Calculated properties

Cs3 La1 Te6 Tm2 [C2/m] by r²SCAN+rVV10 → density of states effective mass for electrons 1.3 m_0, effective density of states for electrons at room temperature 3.5e+19 per cm³, energy separation between the two lowest conduction bands 0.25 eV, hole effective mass mp* 0.62 m_0, hole density-of-states effective mass 1.2 m_0, Nv at room temperature 3.1e+19 per cm³
In1 Np2 Rb3 S6 [C2/m] by r²SCAN+rVV10 → density of states effective mass for electrons 0.99 m_0, effective density of states for electrons at room temperature 2.5e+19 per cm³, energy difference from the first conduction band to the next with the same spin 0.88 eV, energy of the opposite-spin conduction band minimum above the CBM 0.34 eV, hole effective mass mp* 2.0 m_0, hole density-of-states effective mass 2.0 m_0
N2 S3 Y4 [C2/m] by r²SCAN → density of states effective mass for electrons 2.2 m_0, effective density of states for electrons at room temperature 7.9e+19 per cm³, energy separation between the two lowest conduction bands 1.07 eV, hole effective mass mp* 0.79 m_0, hole density-of-states effective mass 1.1 m_0, Nv at room temperature 2.9e+19 per cm³
Ge1 K2 Mn1 Te4 [I-42m] by r²SCAN+rVV10 → density of states effective mass for electrons 0.38 m_0, effective density of states for electrons at room temperature 5.9e+18 per cm³, energy difference from the first conduction band to the next with the same spin 0.84 eV, hole effective mass mp* 1.4 m_0, hole density-of-states effective mass 3.8 m_0, Nv at room temperature 1.9e+20 per cm³